Q: What does r2SCAN give for the (Ca_Hf–Cu_i) defect complex in monoclinic HfO2 (P2_1/c) (in the q = -3 charge state)?
A: The Bader charge of Hf (one atom 3.1 Å from the defect's centre) is 2.46 e, the Bader charge of O (mean over 2 atoms 3.2 Å from the defect's centre) is -1.32 e, the Bader charge of Hf (one atom 3.3 Å from the defect's centre) is 2.61 e, the Bader charge of O (one atom 3.4 Å from the defect's centre) is -1.36 e, the Bader charge of Hf (one atom 3.5 Å from the defect's centre) is 2.45 e and the Bader charge of O (one atom 3.6 Å from the defect's centre) is -1.35 e.

Task: estimate the r2SCAN result for Ca on Zr's site next to Hf on Zr's site in monoclinic ZrO2 (P21/c) (charge -2, atom: Hf with 7 O at 2.07 to 2.23 Å, part of the defect).
Answer: Bader charge of Hf (ground state) 2.64 e